Calculated properties

Q: What does SCAN give for Ca2LaFeO6 [Fm-3m] (remark: not the ground state)?
A: The net magnetization is 0.30 Bohr magnetons per atom.

Q: What does rVV10 give for VSeBr [P21/m] (at 4 GPa) (remark: doubtful: it relaxed to a cell whose proportions differ from the given one's by over 8%)?
A: The maximum spin magnetic moment on a single atom is 0.097 μ_B.

Task: estimate the TPSS result for Sc2RuAl [Fm-3m].
Answer: calculated energy band gap 0.00 eV

Task: estimate the GGA-PBEsol result for TaMoVCrC2 [P4mm] (+2% strain applied along the [110] axis).
Answer: volume 11.4 Å³ per atom

Task: estimate the r2SCAN+rVV10 result for La2Bi [I4/mmm].
Answer: density of states N(E) averaged over approximately EF ± 0.2 eV 1.238 states/eV per atom

Q: What does PET-OMAD-S+D3(BJ) (machine-learned potential) give for Al5PSb4 [R3m]?
A: The volume is 26.4 Å³ per atom.

Q: What does HSE give for TaNb3N4 [Cm]?
A: The E_f is -1.26 eV per atom.

Task: estimate the GGA-PBEsol result for Sc3MoRu4 [P4/mmm].
Answer: E_f -0.39 eV per atom

Task: estimate the SOGGA result for KAg2CuO2 [I4/mmm] (remark: doubtful: the cell is unstable against strain in DFT).
Answer: c11 4.40 GPa, c12 176.8 GPa, c13 43.39 GPa, c33 121.1 GPa and c44 -23.73 GPa

Task: estimate the GGA-PBEsol result for GaWCN [P3m1].
Answer: c13 128.0 GPa, c33 466.6 GPa, c44 31.54 GPa, isotropically averaged Drude plasma energy 3.421 eV, basal-plane Drude plasma energy ħω_p 3.294 eV and Drude plasma frequency for light polarized along c 3.661 eV

Q: What does vdW-DF2 give for Nb3Hg [Pm-3n]?
A: The density of states N(E) averaged over approximately EF ± 0.2 eV is 1.731 states/eV per atom.

Task: estimate the PET-MAD-S 1.6 (machine-learned potential) result for Sr2HgAs2 [Cmc21].
Answer: elastic-constant Debye temperature TD 210.6 K